First-principles data

According to HSE06-D3(BJ)//r2SCAN+rVV10, the etch step (*Ge)2(*SiH)GeH + CH3(g) → (*Ge)2(*SiH)Ge• + CH4(g) (CH3• taking H) on Si₀.₅Ge₀.₅(100)-(2×1) with one H per dimer atom (1.22 nm² cell) (remark: not checked against measurements; one random arrangement of the alloy) has an initial-state adsorption energy E_ads (negative values indicate binding) of -0.12 eV, an E_rxn, isolated reactants to isolated products of -1.60 eV, an energy of reaction from the isolated reactants to the adsorbed products, without desorption of -1.78 eV and an E_des(product) of 0.18 eV.